Within RPBE, diffusion of the Si self-interstitial along the (114)[1-10] symmetric tilt grain boundary in C11b MoSi2 (remark: not checked against measurements) is found to have an activation energy for migration along [1-10] of 0.29 eV, an activation energy for migration along [22-1] of 1.39 eV, a migration barrier along the easiest direction, referenced to bulk of -0.09 eV and a migration barrier in the easiest direction minus the bulk's, plus the segregation energy of -3.67 eV. Within LAK on r2SCAN geometries, a Ga atom (neighbours O at 1.83, 1.88, 1.93, 1.95 and 2.14 Å; nearest metal Ga at 2.91 Å; 3.73 Å from the defect) at interstitial H (charge 0; as a hydroxyl; nearest metals Ga at 2.2 Å, Ga at 2.6 Å, Ga at 2.7 Å, Ga at 2.7 Å and Ga at 2.7 Å) in amorphous form of Ga2O3 (remark: not checked against measurements; a learned potential made the glass; the isotropic part lacks core polarization; this form is never the stable one in HSE06) is found to have an isotropic ⁶⁹Ga hyperfine interaction A_iso of -21.5 MHz, a principal value of A(⁶⁹Ga) with the smallest magnitude of -21.1 MHz, a gallium-69 principal hyperfine parameter A of intermediate magnitude of -21.2 MHz and a largest-magnitude principal value of the ⁶⁹Ga hyperfine tensor of -22.1 MHz. the reaction Mo(EtCp)2* → Mo(EtCp)* + (EtCp)* on Mo(110) was studied in r2SCAN+rVV10//rev-vdW-DF2 (remark: this method puts whole depositions too far uphill), where its ΔrE for separately adsorbed species equals 0.00 eV. Within r2SCAN, an In atom (bonded to 5 O; 2.84 Å from the defect) at interstitial H (charge -1; as a hydroxyl; nearest metals In at 2.6 Å, In at 2.7 Å, In at 2.7 Å, In at 2.8 Å and In at 2.9 Å) in amorphous form of In2O3 (remark: such values missed their lab check, which had only other elements; a learned potential made the glass; it may ionize in a larger cell; metals trap two of the electrons, and in HSE06 such forms are almost never as stable as charge +1) is found to have a C_Q (e²qQ/h) of ¹¹⁵In of 165 MHz and an asymmetry parameter of the nuclear quadrupole interaction of 0.37. Within r2SCAN+rVV10, polar orthorhombic (Pca21) Hf0.5Zr0.5O2 with La on 12.5% of the cation sites and Nb on 12.5% of the cation sites (stress-free, one quasi-random Hf12Zr12La4Nb4O64 cell, uniform polarization reversal through the tetragonal structure) (remark: not checked against measurements) is found to have an energy barrier for polarization reversal of 13.1 meV per formula unit, a relative energy of the reversed state (initial state = 0, dopants not redistributed) of -11.4 meV per formula unit and a Ps along c (ΔP/2) of 48.8 μC cm⁻². Within LAK on r2SCAN geometries, an O atom (bonded to 1 In and 2 Ga at 1.85 to 2.10 Å) in low-density a-InGaZnO4 model with ρ = 4.75 g·cm⁻³ (undefected host, quenched structure no. 1) (remark: such values missed their lab check; a learned potential made the glass) is found to have a ¹⁷O C_Q of 5.57 MHz. B segregant at the Ta-terminated Mo(110)/WC-type TaN(0001) coincidence interface (interfacial solute density of one atom per 1.05 nm², 15:14 surface cells in coincidence at 0.4°, TaN side strained by 1.4% and -0.7%) was studied in r2SCAN (remark: not checked against measurements; an idealized interface, with no sites tried inside the TaN), where its solute trapping energy at the most stable trap site relative to an interstitial site in bulk Mo, negative if trapped equals -2.00 eV. A surface W atom (bonded to 10 W, and to N of the adsorbate; 0.1 Å above the adsorbate-free surface's top heavy atom) beside intact adsorbed aniline on bare W(110) slab (0.88 nm⁻² coverage) was studied in PBEsol ΔSCF on r2SCAN+rVV10 geometries (remark: its lab check passed, but had no case like this), where its EB(W 4f7/2) (EF = 0, calibrated to one experimental line) equals 31.34 eV and its ΔBE(W 4f7/2) vs. the substrate peak equals -0.05 eV. Within r2SCAN, interstitial Ti in diamond cubic Si in Fd-3m (net spin 2 μB at charge +2 and 3 μB at charge +1) (remark: one charge would lose its carrier to a band; this level is far from its measurements; such barriers missed their lab check, and real ones can be far lower) is found to have a classical hole trapping barrier from configuration-coordinate potential energy curves, defect charge +1 before capture of 0.12 eV and a Marcus activation energy for hole capture by the defect in charge state +1 of 0.13 eV. Within ωB97M-V/SMD//B3LYP-D4, the GeH2(GeH3)–OH + HCl reaction in water (Ge–O cleavage, cluster model of Ge) (microsolvated by 3 additional H2O, c(preassociated etchant) = 1 mol/L, associative path) (remark: this method missed its lab check; the change with temperature is unreliable) is found to have a ΔG‡(80 °C, largest rise from reactants or any earlier minimum) of 33.3 kJ/mol and a per-bond log10 TST rate (rate in s⁻¹) for 1 M preassociated etchant at T = 80 °C of 7.9. Within rev-vdW-DF2 on r2SCAN+rVV10 geometries, a single neon atom on a pristine suspended single-layer 1H-WS2 membrane (remark: r2SCAN+rVV10 missed its lab check on the few such cases measured; partly strain, at r2SCAN+rVV10's lattice constant) is found to have a permeation TS energy (gas-phase reference) of 8.85 eV, a diffusion barrier through the sheet, starting from the physisorption site of 8.89 eV and an overall translocation barrier relative to the in-pore binding site of 0.025 eV. the dissociative (e,2e) reaction of gas-phase AcOH leading to atomic H and rearranged OAc⁺ (parent molecule: acetic acid) was studied in ωB97M-V//ωB97X-D3(BJ), where its Eth (thermochemical, 0 K) equals 12.28 eV. A Ga atom (bonded to 3 N at 1.87 to 1.88 Å; 2.4 Å from the defect's centre; 5.7 Å into the GaN from the interface at the Ga face (0001) of GaN) (the higher in binding energy of 2 such) at an N vacancy (charge +3; 5.9 Å into the GaN from the interface at the N face (000-1) of GaN) in a stack of SiO2 on polar GaN surfaces was studied in HSE06 ΔSCF (remark: atoms' shifts narrowly missed their lab check; one small model of the interface; not converged with the cell's size), where its Ga 2p chemical shift relative to the same atom in the absence of the defect equals 1.86 eV. The reaction O-H* + AlMe2(OiPr) → O-AlMe(OiPr)* + CH4 (AlMe2(OiPr) = isopropoxodimethylaluminium) at a full inhibitor layer of acetic acid (bound by AcOH + OH* → C2H3O2* + H2O; 3.4 per nm²), less one molecule per cell, on a-SiO2 (4.1 OH/nm²) (at a gas pressure of 10 Pa, in a 1.45 nm² simulation cell) was studied in transition-state theory on rev-vdW-DF2//r2SCAN+rVV10 (remark: not checked against measurements; one patch of a glass that a learned potential made; the slab has a lower form; with estimated vibrations), where its log10 of the net turnover frequency in s⁻¹ at 150 °C, neglecting competing reactions equals 1.7, its log10 of the net turnover frequency in s⁻¹ at 250 °C, neglecting competing reactions equals 0.9 and its log10 of the net turnover frequency in s⁻¹ at 350 °C, neglecting competing reactions equals 0.4. the gas-phase reaction Hacac → CH3CCC(CH3)O + H2O (Hacac: acetylacetone (enol)) was studied in RPBE//PBE0-D3(BJ) (remark: the same calculation in ωB97M-V missed its lab check on main-group barriers), where its ΔH‡ at 298 K for one step equals 343.4 kJ/mol. Within HSE06-D3(BJ)//r2SCAN+rVV10, the reaction O-[C2H6ClSi]* + MoCl5 → O-MoCl4* + [C2H6ClSi]Cl at a full inhibitor layer of dichlorodimethylsilane (bound by SiMe2Cl2 + H* → SiC2H6Cl* + HCl; 3.6 per nm²), less one molecule per cell, on a-Al2O3 (7.2 OH/nm²) (surface cell area 1.11 nm²) (remark: not checked against measurements; one patch of a glass that a learned potential made; the slab has a lower form) is found to have a reaction energy from the separated reactants to the adsorbed products of -1.24 eV. Within HSE06 at r2SCAN's lattice, interstitial H in monoclinic HfO2 in P21/c (charge -1, C1 symmetry, local vibrational mode: the highest of 3) is found to have a ν_harm of 1510 cm-1. Within optB88-vdW//rev-vdW-DF2, the reaction C2H6* → 2 CH3* on N-terminated ε-TaN(10-11) (remark: not checked against measurements) is found to have a ΔrE for separately adsorbed species of -0.82 eV. Within LC-ωPBE-D3(BJ)/SMD//B3LYP-D4 with no outer waters, the aqueous conversion of [Y(HPO4)(H2O)8]⁺ (capped square antiprismatic, singlet, ligand bound by 1 phosphoryl O, protonated at phosphoryl O) to [Y(HPO4)(H2O)6]⁺ (capped trigonal prismatic, singlet, ligand bound by 1 phosphoryl O, protonated at phosphoryl O) (balanced by liquid water; ligand, in any protonation state: phosphate) (remark: not checked against measurements) is found to have a standard Gibbs energy change at 25 °C of -17.7 kJ/mol. Within transition-state theory on rev-vdW-DF2//r2SCAN+rVV10, the reaction Ru(EtCp)2 → C14H17Ru* + H* (by C-H scission; Ru(EtCp)2 = bis(ethylcyclopentadienyl)ruthenium) at a full inhibitor layer of 1-hexyne (bound by BuCCH → C6H9* + ½ H2; 6.3 per nm²), less one molecule per cell, on bare Ru(0001) (1.57 nm² cell, gas at 10 Pa) (remark: not checked against measurements; assumes that the H is carried off; with estimated vibrations) is found to have a log10 of the net turnover frequency in s⁻¹ at 150 °C, neglecting competing reactions of -26.6, a log10 of the net turnover frequency in s⁻¹ at 250 °C, neglecting competing reactions of -21.9 and a log10 of the net turnover frequency in s⁻¹ at 350 °C, neglecting competing reactions of -18.6. A Zn atom (bonded to 4 O; 3.49 Å from the defect) at an O vacancy holding one H (charge -1; as H on metal; the missing O was bonded to 1 In, 1 Ga and 1 Zn; nearest metals Ga at 2.0 Å, In at 2.1 Å, Zn at 2.4 Å, In at 3.2 Å and Zn at 3.5 Å) in amorphous oxide with a metal composition of In:Ga:Zn = 1:1:4 was studied in LAK on r2SCAN geometries (remark: such values missed their lab check; a learned potential made the glass; it may ionize in a larger cell; metals trap two of the electrons, and in HSE06 such forms are almost never as stable as charge +1), where its ⁶⁷Zn quadrupolar coupling constant C_Q equals -28.5 MHz. the gas-phase dissociation InMe(NH2) → In(NH2) + CH3 was studied in PBE0-D3(BJ)//ωB97X-D3(BJ) (remark: not checked against measurements), where its bond strength (BDE, 0 K) equals 0.82 eV. the reaction CH2CHO* + O* → CH2CO* + OH* on the Ir(111) surface was studied in RPBE//rev-vdW-DF2 (remark: a lower path, on which other bonds change too, may exist), where its E_act vs. separately adsorbed reactants equals 1.40 eV. Within r2SCAN, amorphous Al2O3 with one added La atom (charge state +1, averaged over the lowest-energy site in each cell) (remark: a learned potential made the glass; charge or spin leaves the guest in some cells) is found to have a La Bader charge of 2.18 e and a total magnetic moment of 0 Bohr magnetons. Within transition-state theory on r2SCAN+rVV10, dicarbonyl(cyclopentadienyl)(ethyl)ruthenium adsorbed on a full inhibitor layer of acetic acid (bound by AcOH + NH2* → C2H3O2* + NH3; 4.3 per nm²), less one molecule per cell, on amorphous Si3N4 film surface with NH2 and NH site densities of 4.3 and 4.3 nm⁻², respectively (at a gas pressure of 10 Pa, in a 1.16 nm² simulation cell) (remark: not checked against measurements; one patch of a glass that a learned potential made; the slab has a lower form; with estimated vibrations) is found to have a base-10 logarithm of the equilibrium fractional coverage of the intact adsorbate at 250 °C, without reactions of -6.6. Within r2SCAN, a Ga atom (neighbours O at 1.83, 1.84 and 1.88 Å; nearest metal Ga at 3.16 Å; 1.89 Å from the defect) with the most spin in its sphere at an O vacancy (charge +1; the missing O was bonded to 2 In, 1 Ga and 1 Zn; nearest metals Ga at 1.9 Å, In at 2.4 Å, In at 2.5 Å, Zn at 2.5 Å and In at 3.6 Å) in amorphous oxide with a metal composition of In:Ga:Zn = 3:1:1 (remark: a learned potential made the glass; it may ionize in a larger cell; this form is never the stable one in HSE06) is found to have a spin-up minus spin-down s-electron count in the atomic PAW sphere of 0.076 electrons, a p-orbital spin population in the atom's PAW sphere of 0.071 electrons and a d component of the site-projected spin magnetisation (PAW sphere) of 0.007 electrons. Within harmonic transition-state theory on RPBE//rev-vdW-DF2, the CHCHCHC* → CHCHC* + CH* step on the Ni/Si-terminated NiSi(010) slab (bulk axes ordered b < a < c) (remark: the surface itself rearranges) is found to have a log10 of the rate constant of the forward reaction in s⁻¹ at 200 °C of -5.6, a log10 of the rate constant of the forward reaction in s⁻¹ at 300 °C of -2.3, a log10 of the rate constant of the forward reaction in s⁻¹ at 400 °C of 0.0 and a 300 °C reverse rate constant per site at unit coverages, log10(k/s⁻¹) of -2.0. An O atom (bonded to 1 Al at 2.00 Å, 2 W at 2.12 to 2.33 Å and 1 Hf at 2.28 Å; bonded to the added Al; 1.8 Å into the monoclinic HfO2(010) from the electrode's outer plane) at Al on Hf's site (3.0 Å into the monoclinic HfO2(010) from the electrode's outer plane) in a stack of W(110)/m-HfO2(010)/W(110) MIM structure with 5.6 added oxygen atoms per nm² was studied in PBEsol ΔSCF on r2SCAN geometries (remark: atoms' shifts narrowly missed their lab check; one small model of the interface), where its O 1s chemical shift relative to the same atom in the absence of the defect equals -0.43 eV, its O 1s chemical shift due to initial-state effects, relative to the same atom in the defect-free system equals -0.35 eV and its contribution of final-state screening to the oxygen 1s XPS shift compared with the same atom without the defect equals -0.08 eV. Within CCSD(T)//ωB97X-D3(BJ), the fragmentation of gaseous Ru(PH3) into Ru⁻ and PH3 upon electron attachment (remark: not checked against measurements; a species has a lower, rearranged form; an atom's spin-orbit lowering may be too small) is found to have an Eth (thermochemical, 0 K) of 0.12 eV. Interstitial F in Co in Fm-3m (ferromagnetic, under 1 bar of F2, if no compound forms) was studied in PBEsol on rescaled RPBE geometries (remark: not checked against measurements), where its log₁₀ ceq (dissolved F atoms per host atom, T = 100 °C) equals -24.9, its log₁₀ ceq (dissolved F atoms per host atom, T = 400 °C) equals -15.6 and its log₁₀ ceq (dissolved F atoms per host atom, T = 800 °C) equals -11.2. Scandium substituting for aluminum in wurtzite AlN was studied in DD-RSH-CAM (remark: less sure for a partly filled d or f shell), where its (1+/0) donor level above the valence band equals 0.35 eV and its donor ionization energy (1+/0) equals 6.05 eV. gaseous BCl(OiPr)⁻ (singlet, in loosely held pieces, anion of: chloro(isopropoxo)boron) was studied in ωB97X-D3(BJ), where its net atomic charge of boron in the Hirshfeld scheme equals -0.11 e and its net atomic charge of chlorine in the Hirshfeld scheme equals -0.79 e.